We ran r2SCAN meta-GGA on TbPdSb [P6₃/mmc] and found that its DOS(EF) is 0.30 per eV per atom.
When YGa2Si [P4/mmm] is calculated with r2SCAN meta-GGA, the DOS(EF) is 0.38 per eV per atom.
We ran r2SCAN meta-GGA on BaIn₃Ge₂ [C2/m] and found that its DOS(EF) is 0.28 per eV per atom.
When CoRhPt₂ [Cmmm] is calculated with r2SCAN meta-GGA, the DOS(EF) is 0.91 per eV per atom.
We ran r2SCAN meta-GGA on Ag₂TiV₂Se₆ [C2/m] and found that its DOS(EF) is 0.19 per eV per atom.
We ran r2SCAN meta-GGA on PtAg₃ [R3̄m] and found that its DOS(EF) is 0.33 per eV per atom.
When Ba4Sr3 [P6/mmm] is calculated with r2SCAN meta-GGA, the DOS(EF) is 0.84 per eV per atom.
We ran r2SCAN meta-GGA on Zr₂IrCu [Pmc2₁] and found that its DOS(EF) is 0.67 per eV per atom.
We ran r2SCAN meta-GGA on Sr2CuZn5 [Cmcm] and found that its DOS(EF) is 0.48 per eV per atom.
When LaPtGa₂Al [Imm2] is calculated with r2SCAN meta-GGA, the DOS(EF) is 0.46 per eV per atom.
We ran r2SCAN+rVV10 on La₂CoS [Cmcm] and found that its DOS(EF) is 0.43 per eV per atom.
When ordered CaTa₀.₅Nb₀.₅N₂ [P2/m] is calculated with r2SCAN meta-GGA, the DOS(EF) is 0.35 per eV per atom.